Crystal & Symmetry & Case & Theory & Remark & Result \\
\hline
RhKSe$_{2}$(11-20) & R-3m, #166 & 9.6 Å film & revTPSS & doubtful: it includes the strain energy of another functional's geometry & surface formation energy 0.67 J m-2 \\
TaCrCa$_{2}$O$_{6}$ & C2/m, #12 & - & DD-r²SCANH & not the ground state & theoretical maximum bandgap in the neighbourhood of the Fermi energy 4.331 eV; theoretical energy of the lowest unoccupied state relative to the highest occupied state 4.331 eV; highest spin moment of any atom 2.570 Bohr magnetons \\
Ir$_{2}$Ti$_{2}$Ca(100) & I4/mmm, #139 & 4.2 Å film & HSEsol+SOC & - & vacuum work function 3.25 eV \\
InGa2TeSe2 & P3m1 & Bi substituting for Te (site 2 of 2), 1 in 8 & rVV10 & - & substitutional energy 1.33 eV \\
LiNbO3-type ZnSnO3 & R3c & Na substituting for Sn, 12.5% Na & DFT-PBEsol & - & total magnetization of the cell 3 Bohr magnetons; highest spin moment of any atom 0.212 Bohr magnetons \\
AlTa$_{2}$Zr$_{2}$C$_{3}$ & P3m1, #156 & germanium-for-carbon substitution (Ge$_{C}$) (site 4 of 6), 1 in 24 & MACE-MPA-0 (machine-learned potential) & - & substitutional energy 3.78 eV \\
Al$_{2}$Ga$_{5}$Sb$_{7}$ & I-4m2, #119 & - & DFT-PBEsol & - & elastic constant C$_{13}$ 38.10 GPa; elastic constant C$_{33}$ 79.93 GPa; elastic constant C$_{44}$ 38.42 GPa; Hill-averaged Poisson ratio 0.254; Vickers hardness H$_{V}$ from an empirical formula 4.630 GPa \\
Ni$_{3}$Ir(110) & P4/mmm, #123 & 11.0 Å film & DFT-r2SCAN & - & density of states within about 0.2 eV of the Fermi energy 1.295 states/eV per atom; spin polarization around the Fermi energy -47.51 %; highest spin moment of any atom 1.010 Bohr magnetons \\
Zr3NbCo8 & R3m & - & DFT-PBEsol & - & E$_{f}$ -0.32 eV/atom \\
NbCa$_{6}$O$_{8}$ & Fm-3m, #225 & neutral vacant oxygen site (Va$_{O}$) (5-fold site), 30-atom cell, from the pure elements & TM & doubtful: it includes the strain energy of another functional's geometry & E$_{f}$ 6.50 eV \\
PdRu$_{5}$Zr$_{6}$(001) & Immm, #71 & 13.8 Å film & DFT-r2SCAN & - & mean nearest-neighbour (NN) spacing 2.750 Å; slab thickness d between the centres of the outermost atoms 11.74 Å; minimum nearest-neighbour distance 2.629 Å \\
ReTa$_{2}$S$_{5}$Se & Cm, #8 & - & SCAN & - & density of states within about 0.4 eV of the Fermi energy 0.390 states/eV per atom \\
HfS$_{2}$ & - & two-dimensional (2D) nanosheet & DFT-PBEsol & - & VBM depth below vacuum 6.30 eV \\
ScRbTe$_{2}$(11-20) & P6$_{3}$/mmc, #194 & 4.3 Å film & HISS+SOC & - & theoretical VBM–CBM gap 2.92 eV \\
alpha-FeSi$_{2}$ & - & platinum-for-silicon substitution (Pt$_{Si}$), 12.5% Pt & DFT-PBEsol & doubtful: the average over energy may be far from the value at the Fermi level itself, and can even change the other way & density of states within about 0.4 eV of the Fermi energy 0.541 states/eV per atom \\
Zr3Co2Ga4 & C2/m & (110) surface, 14.9 Å film & DFT-r2SCAN & - & vacuum work function 3.98 eV \\
Na2AgTlCl6 & R3 & - & DFT-r2SCAN & - & length of lattice vector a 6.885 Å; length of lattice vector c 18.40 Å \\
Ta2FeB2 & P4/mbm & - & HSE12 & - & density of states within about 0.4 eV of the Fermi energy 0.191 states/eV per atom; spin polarization around the Fermi energy -6.75 %; highest spin moment of any atom 2.890 Bohr magnetons \\
V3Rh7 & - & (100) film, about 13 Å thick ({110} on the underlying cubic axes), with Au for the outermost Rh & DFT-r2SCAN & - & theoretical VBM–CBM gap 0.00 eV \\
BiLuO$_{4}$ & C2/c, #15 & - & DFT-HSE06 & - & length of lattice vector a 7.174 Å; b 11.01 Å; length of lattice vector c 5.184 Å \\
TaBiO$_{4}$(010) & Cm, #8 & 7.9 Å film & TM & - & electron affinity χ 3.31 eV \\
W$_{2}$Mo$_{3}$NbCN$_{5}$ & Pm, #6 & - & MS-B86bl & - & density of states within about 0.4 eV of the Fermi energy 0.415 states/eV per atom \\
Co$_{2}$Ir(001) & C2/m, #12 & 11.6 Å film & GAM & doubtful & surface formation energy 2.35 J m-2 \\
In$_{2}$Cu$_{3}$(0001) & P-3m1, #164 & 21.5 Å film & SevenNet-0 (machine-learned potential) & - & surface formation energy 0.46 J m-2 \\